Computed values

ZrSiO<sub>4</sub> in Cmmm / PBEsol / static permittivity 28; vs measured: ZrSiO4 (phase not stated): static permittivity 12.6 (at 1 MHz)
BiInCu<sub>3</sub>Pd in P-6m2 / r2SCAN / volume 17 Å³/atom
PtVTe<sub>4</sub> in P2/m / PBE+D3(BJ) / lattice constant a 5.638 Å / lattice constant b 3.838 Å / lattice constant c 6.850 Å / density 8.476 g/cm³ / mean distance to the nearest neighbour 2.694 Å / β of the conventional cell 90.75 °
AlGa<sub>2</sub>PAs<sub>2</sub> in Pm, +1% (001) biaxial strain / GFN1-xTB (tight binding) / volume 23 Å³/atom
In<sub>2</sub>PAs in P3m1 / r2SCAN / lattice constant a 4.247 Å / lattice constant c 20.81 Å / density 5.142 g/cm³ / mean distance to the nearest neighbour 2.584 Å / shortest distance from In to its first shell of neighbours 2.559 Å / longest distance from In to its first shell of neighbours 2.641 Å
W2MoO9 in Cmmm / PBE (remark: doubtful: the gap is so narrow that the bands may be inverted) / hole mass (harmonic mean over directions) 1.895 m_e
SnZnS2 in P-4m2 / r2SCAN / density 4.024 g/cm³ / mean distance to the nearest neighbour 2.470 Å / lattice constant a 3.988 Å / lattice constant c 6.441 Å / mean distance from the Sn site to its 4 nearest neighbours 2.792 Å
Zn<sub>2</sub>MgS<sub>3</sub> in Cc / PBE / calculated band gap 2.6 eV
FePt2Cu in P4/mmm / PBEsol (remark: not the ground state) / energy of formation -0.2 eV/atom
SnHf<sub>2</sub>O<sub>6</sub> in P-3m1 / TPSS / calculated smallest direct gap 3.285 eV
RuTa3O8 in Cmmm / PBE / density 9.064 g/cm³ / mean distance to the nearest neighbour 2.017 Å / lattice constant a 6.892 Å / lattice constant b 6.912 Å / lattice constant c 5.937 Å / mean distance from the Ta site to its 6 nearest neighbours 2.030 Å
Sr2TiRuO6 in P4/mmm, +1.5% biaxial strain in the (001) plane / PET-OMAD-S (machine-learned potential) / volume 12 Å³/atom
TiSiN<sub>2</sub>O in Cc, +1% [001] uniaxial strain, lateral dimensions fixed / PBEsol / lowest optical phonon at the zone centre (negative if imaginary) 139.2 cm⁻¹
Pb<sub>2</sub>CdCuO<sub>4</sub> in P4mm / LDA+U / density of states within about 0.2 eV of the Fermi level 0.268 states/eV per atom
Tl2HCl in P4/mbm / PET-OMAD-S (machine-learned potential) / energy of formation -0.3 eV/atom
SnPdAgAu in P3m1 / r2SCAN / density of states within about 0.2 eV of the Fermi level 0.403 states/eV per atom / mean Fermi velocity 8.188 10⁵ m/s
Ti<sub>3</sub>Eu<sub>4</sub>O<sub>10</sub> in I4/mmm / PBE+U / lattice constant a 3.942 Å / lattice constant c 28.27 Å; vs measured: a = 3.9, c = 28.1 Å (Sr4Ti3O10 type)
Ni<sub>4</sub>PtFe<sub>5</sub> in P4/mmm, +5.4% shear deformation between [100] and [001] / r2SCAN / density of states within about 0.2 eV of the Fermi level 0.605 states/eV per atom / spin polarisation near the Fermi level -53.63 % / largest spin moment on one atom 2.986 μB
FeSiO<sub>3</sub> in C2/c, non-spin-polarized / PBEsol / energy relative to the ferromagnetic start 886.1 meV per Fe atom
Ge3Cl8 in P21/c, +1.6% uniaxial strain along [010] / HSE06@PBE / calculated band gap 2.4 eV
chalcopyrite BeSiN<sub>2</sub> in I-42d, +2.4% [001] uniaxial strain, lateral dimensions fixed / PBEsol / calculated smallest direct gap 3.538 eV
Ga<sub>2</sub>Se<sub>2</sub>Te in R-3m / vdW-DF / energy of formation -0.4 eV/atom
Al<sub>5</sub>InAs<sub>6</sub> in P3m1 / PBEsol / mean electron mass 0.32 m_e
C15 V<sub>2</sub>Hf / WC / density of states within about 0.2 eV of the Fermi level 2.163 states/eV per atom
WHfO<sub>5</sub> in Pmc2<sub>1</sub> / PBE / density 5.340 g/cm³ / mean distance to the nearest neighbour 1.880 Å / lattice constant a 3.792 Å / lattice constant b 6.270 Å / lattice constant c 11.57 Å / mean distance from the Hf site to its 5 nearest neighbours 2.038 Å
Al<sub>9</sub>Nb<sub>3</sub>Ti<sub>4</sub> in P4/mmm, -1% (001) biaxial strain / PBEsol / volume 16 Å³/atom
antifluorite Rb<sub>2</sub>O / SevenNet-0 (machine-learned potential) / lowest optical phonon at the zone centre (negative if imaginary) 95.29 cm⁻¹
HfGe3O8 in Cmmm / PBEsol / density 7.126 g/cm³ / mean distance to the nearest neighbour 1.915 Å / lattice constant a 6.343 Å / lattice constant b 6.463 Å / lattice constant c 5.962 Å / mean distance from the Hf site to its 6 nearest neighbours 2.042 Å
Sn<sub>3</sub>TeSe<sub>5</sub> in P3m1 / PBE+D3(BJ) / density 6.163 g/cm³ / mean distance to the nearest neighbour 2.758 Å / lattice constant a 3.863 Å / lattice constant c 18.32 Å / mean distance from the Sn site to its 6 nearest neighbours 2.769 Å
CrHfN<sub>2</sub> in P-3m1, keeping the HfMoN<sub>2</sub> lattice / LDA / net moment 0.4 μB/atom
WTi in Cmmm / PBE / energy of formation 0.0 eV/atom
Sn<sub>2</sub>CdMgO<sub>6</sub> in R3, -0.5% (0001) biaxial strain / HSE06@PBE / calculated smallest direct gap 3.478 eV